First-principles data

Ca$_{2}$Pd$_{3}$Ge in R$\bar{3}$m, orientation-averaged, single crystal, diffuse surface scattering (p = 0) by r²SCAN with spin–orbit coupling + a Boltzmann size-effect model (remark: not checked against measurements; its bulk resistivity comes from a calculation that missed its lab check) -> 295 K resistivity of a 5 nm-thick film 37.0 μΩ·cm, 295 K resistivity of a 10 nm-thick film 26.5 μΩ·cm, 295 K resistivity of a 20 nm-thick film 20.7 μΩ·cm, 295 K resistivity of a 50 nm-thick film 17.1 μΩ·cm
the gas-phase dissociative electron attachment e⁻ + GeH3(iPr) → GeH2(iPr)⁻ + H by r²SCAN-D4//ωB97X-D3(BJ) (remark: not checked against measurements) -> 0 K thermochemical threshold energy 2.01 eV
Si(111) covered by 1 ML H (one per top Si atom), etch step (*Si)2SiF2 + HF(g) + H2O(g) → (*Si)SiF3 + *SiH + H2O(g) (HF breaking the Si-Si back bond, with H2O as the proton's relay; once the site has reacted with 1 HF), lateral cell area of 1.15 nm² by ωB97M-V//r²SCAN+rVV10 with a CCSD(T) cluster correction (remark: r2SCAN+rVV10 missed its lab check on barriers; a lower path may exist) -> reaction barrier with respect to the adsorbed reactant 1.72 eV, relative energy of the transition state, with the separated reactants as zero 1.06 eV, reverse reaction barrier with the products still adsorbed 2.54 eV
HfO$_{2}$:Ce (P21/c monoclinic, Ce on 6.25% of cation sites) with the dopants filling neighbouring cation layers in turn, the layers normal to the b axis of the polar phase, variable-cell relaxation to zero stress, Hf$_{30}$Ce$_{2}$O$_{64}$ supercell by r2SCAN (remark: not checked against measurements) -> calculated band-gap energy (counting any defect levels) 2.41 eV
epitaxial Au strained to the in-plane lattice of Rh(100) by r²SCAN+rVV10 (remark: this method missed its lab check on wetting) -> per-atom energy of deposited monolayer 1 relative to the unstrained bulk metal (negative if the film wets the substrate) -0.50 eV, layer 2 addition energy per atom, relative to the equilibrium bulk metal 0.04 eV, layer 3 addition energy per atom, relative to the equilibrium bulk metal 0.08 eV, areal energy cost of depositing the first monolayer from the bulk metal (negative if favorable) -1.12 J m⁻², binding energy per atom of the first monolayer relative to free atoms (positive = bound) 4.32 eV, energy per film atom to move the first monolayer from on top of the substrate to just below its top layer 1.00 eV
C54 TiSi2 in Fddd, with a the shortest axis and c the longest by RPBE (remark: not checked against measurements) -> S$_{F}$, summed over both spins 24.8 Å⁻², ⟨v$_{F}$⟩ 6.41 ×10⁵ m/s, g(E$_{F}$), electronic density of states per atom at the Fermi level 0.397 states/(eV atom)
wurtzite ZnO in P63mc, interstitial N, net spin 2 μB at charge +1 and 1 μB at charge 0 by HISS (remark: such values missed their lab check) -> vertical optical transition energy for electron ionization at q = 0 2.26 eV, vertical luminescence energy for valence-band hole capture, initial defect charge 0 1.20 eV
Ga-Zn-O in the amorphous phase (Ga:Zn at. ratio 1:1), Zn atom (neighbours O at 1.84, 1.89 and 2.13 Å; nearest metal Ga at 2.72 Å; 2.14 Å from the defect) at an O vacancy holding one H (charge 0; as H on metal; the missing O was bonded to 2 Ga and 2 Zn; nearest metals Ga at 1.6 Å, Ga at 1.7 Å, Zn at 2.1 Å, Zn at 2.4 Å and Zn at 2.9 Å) by LAK on r²SCAN geometries (remark: a learned potential made the glass; this form is never the stable one in HSE06) -> s contribution to the local spin moment in the PAW sphere 0.023 electrons, p-projected spin density integrated over the atomic PAW sphere 0.038 electrons, atomic d spin population ρ$_{d}$ within the PAW radius 0.013 electrons
cubic diamond (C), interstitial Li, BTE-RTA, T = 300 K, q = -1, n$_{def}$ = 1e20 cm⁻³, carrier-phonon scattering not included by r²SCAN + T-matrix and Boltzmann transport (remark: this method missed its lab check on dopants that give free carriers) -> cut-off frequency below which phonon modes account for 50% of the lattice heat conduction 6.3 THz, cutoff phonon mean free path for 50% accumulation of κ$_{lat}$ 1400 nm
free-standing HfO$_{2}$ slab (parent phase: non-polar orthorhombic Pbcn, orientation: (100), cation layers: 6), reference cell for hkl: 4.9 × 5.7 × 5.2 Å, adsorbate loading per face: 2 H$_{2}$O per 30 Å² by one-shot HSE06 on r²SCAN+rVV10 orbitals and geometries (remark: not checked against measurements; sensitive to the arrangement of H; the k-mesh can miss a band edge) -> mean IE of the two faces 8.32 eV, E$_{ea}$ averaged over the two sides 1.55 eV, calculated band-gap energy (counting any surface states) 6.77 eV
O$_{3}$ on the bare (0001) facet of hexagonal La$_{2}$O$_{3}$, 0.83 intact molecules per nm² by r²SCAN+rVV10 -> net Bader charge of the adsorbate -0.84 e, adsorption-induced vacuum level shift 0.31 eV, unsigned net spin moment of the adsorbate by Hirshfeld population analysis 0.90 Bohr magnetons
Si$_{2}$CN$_{4}$ in Aea2, B-on-N substitution, 8b site, CN = 1 (C), d$_{avg}$ = 1.21 Å by r²SCAN with HSE06 band edges -> highest stable charge state 2 e
hydrogen interstitial defect in amorphous In-Ga-Zn oxide of metal composition In:Ga:Zn = 5:1:6, 162-atom model no. 6, E$_{F}$ = E$_{CBM}$, chemical potential from ½H$_{2}$ by DD-PBE0 (remark: a learned potential made the glass; the activation energy is too high, to judge by measurements) -> combined formation (lowest) and long-range migration energy, E$_{f}$ + E$_{b}$, in the +1 charge state 0.50 eV
Ta in Im$\bar{3}$m, (111) equi-biaxial tensile straining with free Poisson relaxation perpendicular to the plane by r2SCAN (remark: past the first instability in r2SCAN) -> lowest Christoffel eigenvalue ρv² over all propagation directions (8% biaxial strain) 21.9 GPa, lowest Christoffel eigenvalue ρv² over all propagation directions (12% biaxial strain) 13.6 GPa, lowest Christoffel eigenvalue ρv² over all propagation directions (20% biaxial strain) -4.6 GPa
perovskite SrTiO3 with 1 Ba for Sr in 4 formula units, (110) film at 0% biaxial strain, space group Pm by r²SCAN+rVV10 (remark: not checked against measurements; for one orientation of the dopants) -> largest O displacement magnitude u$_{max}$ from ideal positions 0.05 Å
hcp Ca in P63/mmc by RPBE (remark: not checked against measurements) -> S$_{F}$, summed over both spins 16.6 Å⁻², ⟨v$_{F}$⟩ 4.73 ×10⁵ m/s, g(E$_{F}$), electronic density of states per atom at the Fermi level 1.19 states/(eV atom)
aqueous conversion of [Fe(C6H4O2)(OH)(H2O)3] (octahedral, sextet, ligand bound by 2 phenolic O) to [Fe(C6H5O2)(OH)2(H2O)3] (octahedral, sextet, ligand bound by 1 phenolic O, protonated at phenolic O), balanced by liquid water; ligand, in any protonation state: catecholate by ωB97M-V/SMD//B3LYP-D4 with 12 explicit outer waters and a learned potential's vibrations (remark: not checked against measurements; unsure by about 10 kJ/mol) -> standard ΔG at 25 °C 25.0 kJ/mol
gas-phase dissociation HNsBu2 → CH3CH2CHNHCH(CH3)CH2CH3 + CH3, parent molecule: di-sec-butylamine by r²SCAN-D4//ωB97X-D3(BJ) (remark: not checked against measurements) -> bond dissociation energy at 0 K 3.02 eV
Nb(110)/w-AlN(0001)/Nb(110) capacitor in short circuit, thickness 8 cation planes, bcc-Nb strained in plane to the ferroelectric, atomically sharp interfaces, monodomain by RPBE on r²SCAN+rVV10 geometries (remark: the same calculation in r2SCAN+rVV10 missed its lab check; includes any change in the interface's bonding) -> Φ$_{n}$(P away from electrode) − Φ$_{n}$(P toward electrode) -0.49 eV
the aqueous cleavage of the B-O bond of [B(OH)F2-OSiH3]⁻ (a cluster model of borosilicate glass) by water (helped by H3PO4), 3 further explicit waters, etchant at 1 mol/L, dissociative path by B3LYP-D4/C-PCM (remark: this method missed its lab check) -> G(top) − G(bottom) at 25 °C for the two points that set the ωB97M-V barrier 60.4 kJ/mol
bare bixbyite In2O3(111), C atom (in C3H9Si; bonded to 3 H and Si; C-Si 1.88 Å) of the adsorbed product of the step SiMe3(NMe2) → SiMe3* + NMe2*, coverage 0.56 per nm² by r²SCAN ΔSCF on r²SCAN+rVV10 geometries (remark: its lab check passed, but had no case like this; the product may have lower forms) -> C 1s binding energy (referenced to the vacuum level of the adsorbate-free surface, calibrated to one measured line) 289.56 eV
clean Si$_{0.5}$Ge$_{0.5}$(001)-(2×1) strained to Si (−2.0%), reaction BH3(g) → BH2* + H* (dissociative adsorption; BH2 goes to the Si atom and H to the Ge atom) at the two atoms of one dimer (bare Si and bare Ge), 2.36 nm² slab cell by r²SCAN+rVV10 (remark: this method missed its lab check on barriers; one random arrangement of the alloy) -> activation energy with respect to the adsorbed reactant 0.08 eV, ΔE‡ measured from the infinitely separated reactants -1.73 eV, energy barrier of the reverse step 0.08 eV
CH$_{3}$OH* + Cl* -> CH$_{3}$O* + HCl* on Co (0001) by harmonic transition-state theory on rev-vdW-DF2 (remark: this method missed its lab check on barriers) -> lg(k$_{f}$/s⁻¹) at 200 °C, site-normalised, unit coverages 1.5, lg(k$_{f}$/s⁻¹) at 300 °C, site-normalised, unit coverages 3.6, lg(k$_{f}$/s⁻¹) at 400 °C, site-normalised, unit coverages 5.0, base-10 logarithm of the per-site reverse rate constant in s⁻¹ at 300 °C and unit coverages 10.7
loss of one H atom from adsorbed (CH$_{3}$)$_{3}$CNH$_{2}$ to the surface, forming (CH$_{3}$)$_{3}$CNH* and H*, on Si-terminated TaSi$_{2}$(10$\bar{1}$2) by RPBE//rev-vdW-DF2 (remark: not checked against measurements) -> ΔE$_{r}$ (each adsorbed species calculated separately) -0.29 eV